Calculated properties

Q: What does optB88-vdW//rev-vdW-DF2 give for Al(CH₃CH(CH₂)CH₃)2(Cp)* → Al(CH₃CH(CH₂)CH₃)(Cp)* + CH₃CH(CH₂)CH₃* on the Al/Rh-terminated RhAl(110) surface (remark: this method puts whole depositions too far uphill)?
A: The surface reaction energy ΔE, each adsorbate in its own cell is -0.16 eV.

Task: estimate the optB88-vdW//rev-vdW-DF2 result for the decomposition step of surface-bound cyclic C(CCH₂)CHCH(O)CHCHCH to cyclic C(CCH)CHCH(O)CHCHCH plus adsorbed H on Mo(111) (remark: not checked against measurements).
Answer: surface reaction energy ΔE, each adsorbate in its own cell -0.14 eV

Q: What does optB88-vdW//rev-vdW-DF2 give for the dissociation of adsorbed TiHF into adsorbed TiF and H on the N/Ti-terminated TiN(100) surface (remark: this method puts whole depositions too far uphill)?
A: The surface reaction energy ΔE, each adsorbate in its own cell is 1.28 eV.

Q: What does optB88-vdW//rev-vdW-DF2 give for the reaction SiOC(CH3)(CHC(CH3)(O))* → acac* + Si* on Si-terminated PtSi(011) (axes b < a < c) (acac: acetylacetonate) (remark: not checked against measurements)?
A: The surface reaction energy ΔE, each adsorbate in its own cell is 0.42 eV.

Q: What does HSE06-D3(BJ)//r²SCAN+rVV10 give for the etch step (*O)SiF3 + HBr(g) → *OH + SiBrF3(g) (HBr breaking the last Si-O back bond; once the site has reacted with 2 HF) on α-cristobalite SiO2(101) with 4.9 single silanols per nm² (1.63 nm² cell) (remark: not checked against measurements)?
A: The overall reaction energy (isolated reactants to isolated products) is 0.45 eV, the adsorbed product complex energy with respect to the isolated reactants is 0.03 eV and the desorption energy of the gas-phase product is 0.42 eV.

Q: What does rev-vdW-DF2 give for the reaction C2H6* → C2H5* + H* on Si/Ti-terminated Ti5Si3(0001) (remark: not checked against measurements; the program warned about an electronic state)?
A: The surface reaction energy ΔE, each adsorbate in its own cell is -1.90 eV.

Q: What does rev-vdW-DF2//r²SCAN+rVV10 give for the reaction RuO4 → RuO3* + O* at a full inhibitor layer of pyridine (bound by pyridine → pyridine*; 2.5 per nm²) on bare Ru(0001) (1.57 nm² cell) (remark: not checked against measurements; other bonds change too)?
A: The reaction energy from the separated reactants to the adsorbed products is -2.82 eV.

Task: estimate the RPBE//rev-vdW-DF2 result for the loss of one CH₃CH(CH₂)CH₃ ligand from Ta(CH₃CH(CH₂)CH₃)Br₄* to form TaBr₄* and CH₃CH(CH₂)CH₃* on aluminum-terminated Al₃Ta(110) (remark: this method puts whole depositions too far uphill).
Answer: surface reaction energy ΔE, each adsorbate in its own cell -1.16 eV